{"formula": "Fe adatom on Rh(110)", "xc": "GGA-PBEsol", "minimum adatom–Rh distance at the TS of the lowest-barrier hop [Å]": 2.31, "height h at the TS of the most favorable hop, above the top atom of the clean surface [Å]": 1.05, "Bader charge at the transition state for the most favourable hop [e]": 0.49, "absolute Hirshfeld spin moment of the adatom at the saddle point of the easiest hop [μ_B]": 3.30}